First-principles data

1. V<sub>6</sub>Mo<sub>5</sub>Ge (space group Immm): r²SCAN ΔE<sub>f</sub> -0.2 eV per atom